First-principles data

Crystal; Symmetry; Case; Functional; Result
RbNpF5; C2/c; -; r²SCAN+U; formation energy from the elements -3.67 eV per atom
CsRuAgH6; Cm, #8; -; DFT-r2SCAN; "electron effective mass along b 0.16 m₀; electron effective mass along a direction 3° from [100] 11 m₀; effective electron mass at 3° to the ab-plane normal 48 m₀"
YAgAs2; Pnma, #62; -; DFT-r2SCAN; cell volume per atom 20.7 A^3/atom
SmMgPt; P-62m, #189; -; DFT-r2SCAN; "mean atoms-in-molecules (AIM) charge on Sm 1.46 e; mean atoms-in-molecules (AIM) charge on Mg 1.42 e; mean atoms-in-molecules (AIM) charge on Pt -2.88 e"
La4Te3S4; C2/m; -; r²SCAN+rVV10; energy separation ΔE to the next valence band 0.14 eV
La2MgIn9; P4/mmm, #123; -; DFT-r2SCAN; "Drude plasma frequency 4.71 eV; root-mean-square Fermi velocity 7.00 ×10⁵ m/s; bulk resistivity × electron mean free path 17.2 ×10⁻¹⁶ Ω m²; lowest Drude plasma frequency 4.02 eV; highest plasma frequency ωp in any direction 5.02 eV; electrical resistivity times electron mean free path (ρ·λ) for transport along the best axis 15.9 ×10⁻¹⁶ Ω m²"
YMnInS3; Pnma; -; DFT-r2SCAN; cell volume per atom 22.7 A^3/atom
YNi2CuGa4; R-3m, #166; -; DFT-r2SCAN; "interband part of Im ε(ω) at a photon energy of 0.5 eV 77; interband part of Im ε(ω) at a photon energy of 0.75 eV 50; interband part of Im ε(ω) at a photon energy of 1 eV 25; interband part of Im ε(ω) at a photon energy of 1.25 eV 17; interband part of Im ε(ω) at a photon energy of 1.5 eV 13; interband part of Im ε(ω) at a photon energy of 2 eV 11"
Ba8PtZn2; C2/m, #12; -; r²SCAN+rVV10; calculated energy band gap 0.00 eV
MgPd3As2; C2/m, #12; -; DFT-r2SCAN; "mean atoms-in-molecules (AIM) charge on Mg 1.64 e; mean atoms-in-molecules (AIM) charge on Pd -0.34 e; mean atoms-in-molecules (AIM) charge on As -0.31 e"
BaSiP2; I-42d, #122; -; r²SCAN+rVV10; "mean Bader atomic volume of barium 26.6 Å³; mean Bader atomic volume of silicon 9.9 Å³; mean Bader atomic volume of phosphorus 30.5 Å³"
KZnInCl4; P21/m; -; r²SCAN+rVV10; energy separation ΔE to the next valence band 0.00 eV
CaHfIr; P4/nmm, #129; -; DFT-r2SCAN; "C11 114 GPa; C12 79.9 GPa; C13 56.9 GPa; C33 76.0 GPa; C44 10.7 GPa; C66 41.1 GPa"
Sc4CoPd2Zn; R-3m, #166; -; DFT-r2SCAN; "Sc–Co nearest-neighbor distance 2.75 Å; Sc–Pd nearest-neighbor distance 2.79 Å; Sc–Zn nearest-neighbor distance 2.86 Å"
cubic Laves phase GdAl2; -; -; DFT-r2SCAN; formation energy from the elements -0.57 eV per atom
LaYCo6; R3m, #160; -; DFT-r2SCAN; "nearest-neighbour Co–Co distance 2.32 Å; Y–Co nearest-neighbor distance 2.94 Å; La–Co nearest-neighbor distance 2.98 Å"
MgZr2Pd2; P4/mbm; -; DFT-r2SCAN; "reflectivity (450 nm) 55 %; reflectivity (550 nm) 55 %; reflectivity (633 nm) 54 %; reflectivity (650 nm) 54 %"
Mg5FeO6; C2/m, #12; -; r²SCAN+U; "hole mass along the a-axis 29 m₀; mh* along b 30 m₀"
LiV2O4; R-3m, #166; -; DFT-HSE06; calculated smallest direct gap 0.41 eV
GdCu2Si2; I4/mmm; -; DFT-r2SCAN; "Drude plasma frequency 4.77 eV; root-mean-square Fermi velocity 7.67 ×10⁵ m/s; bulk resistivity × electron mean free path 17.1 ×10⁻¹⁶ Ω m²; lowest Drude plasma frequency 4.73 eV; highest plasma frequency ωp in any direction 4.79 eV; electrical resistivity times electron mean free path (ρ·λ) for transport along the best axis 15.8 ×10⁻¹⁶ Ω m²"
FeRuIr3; C2/m, #12; 193Ir Mössbauer parameters; DFT-r2SCAN; site-averaged isomer shift δIS (rel. to Ir metal) 0.44 mm/s
C12H16ClN3O2S; P-1; -; r²SCAN+rVV10; "N 2p PDOS per atom integrated over occupied states 3.7; DOS-weighted average of E − E_VBM over occupied N 2p states -5.30 eV; S 3p PDOS per atom integrated over occupied states 3.8; DOS-weighted average of E − E_VBM over occupied S 3p states -3.53 eV; Cl 3p PDOS per atom integrated over occupied states 5.1; DOS-weighted average of E − E_VBM over occupied Cl 3p states -3.44 eV"
AsS2; C2/m, #12; -; r²SCAN+rVV10; calculated density 3.58 g cm⁻³
NaTlP2O6; C2/c, #15; -; DFT-r2SCAN; "P–O nearest-neighbor distance 1.48 Å; Na–O nearest-neighbor distance 2.28 Å; Tl–O nearest-neighbor distance 2.81 Å"